crystal & system & functional & remark & result \\
\hline
O vacancy with added H near the interface of amorphous Al$_2$O$_3$ on β-Ga$_2$O$_3$(-201) & distance from interface 1 into the amorphous Al$_2$O$_3$: 3.1 Å & TASK & one site in one model; one charge is only metastable; the passivant doesn't stay bonded at the defect; includes a wider rearrangement of the stack; its depth differs with its charge; the same calculation in HSE06 missed its lab check & Fermi-level position of the +3/+2 charge-state crossover above the β-Ga$_2$O$_3$ VBM 5.14 eV \\
C on O's site with added H near the interface of amorphous SiO2 on β-Ga2O3(-201) & β-Ga$_2$O$_3$, d = 3.2 Å from interface 1 & HSE06 hybrid DFT & one site in one model; a metastable level; the passivant doesn't stay bonded at the defect; includes a wider rearrangement of the stack; an unsure charge correction; its depth differs with its charge; this method missed its lab check & Fermi-level position of the +7/+5 charge-state crossover above the β-Ga$_2$O$_3$ VBM 3.35 eV \\